DFT results

When the (010) facet of TaNbO₅ [P2₁/m] (7.7 Å thick layer) is calculated with PBEsol, the surface energy is 0.67 J/m2.

We ran HSE06 on Hg_Li (site 2 of 2) in Li₄AgCl₅ [R3̄m] (1 of 12 replaced) (remark: doubtful) and found that its net spin moment of the cell is 0.500 μB and its largest spin moment on one atom is 0.206 μB.